Simulation summary

SiH4 adsorbed on zinc-blende ZnS(110), with one H2S for each top Zn, a third of them split into SH and H (coverage 0.82 per nm², intact) was studied in HSE06-D3//r²SCAN+rVV10 (remark: not checked against measurements; the surface is metastable, as it has a lower form), where its ΔE<sub>ads</sub> (negative means binding) equals -0.33 eV.
RuO4 adsorbed on a free monolayer of MoS2 (coverage 0.72 per nm², intact) was studied in r²SCAN+rVV10, where its minimum nonbonded Ru(ads)···S(surf) distance equals 3.77 Å and its largest Δr(Ru–O) upon adsorption equals 0.004 Å.